Simulation summary

| crystal | symmetry | system | functional | result |
|---|---|---|---|---|
| trigonal Cu2HfP2 | P-3m1, no. 164 | under 8 GPa | optB88-vdW | density of states within about 0.2 eV of the Fermi energy 0.121 states/eV per atom |
| Zr3S2Se4 | P3m1 | - | HISS | computed electronic band gap 1.33 eV |